Calculated properties

| crystal | case | theory | remark | result |
|---|---|---|---|---|
| amorphous SiO2 with 4.1 OH per nm² | band of the antisymmetric C-H stretch of CH3 bonded to N (4 modes per cell) at the reacting site after the step O-H* + O-Hf(NEtMe)3* → (O)2Hf(NEtMe)2* + HNEtMe (earlier: Hf(NEtMe)4 binds at O-H and loses NEtMe as HNEtMe), 1.5 nm² cell | DFT-PBEsol | such values missed their lab check in r2SCAN+rVV10; one small patch, and a learned potential made the glass; the product may have lower forms | intensity-weighted ⟨ν̃_harm⟩ 2944 cm-1 |
| H-terminated Si(110) (apart from the reaction site) | band of the bend of SiH bonded to Si (one mode per cell) at the reacting site after the step Si2H5* → SiH* + SiH4(g) (at two bonded surface atoms (Si-Si2H5 and Si-H)), 1.3 nm² cell | DFT-PBEsol | the product may have lower forms | harmonic frequency 518 cm-1 |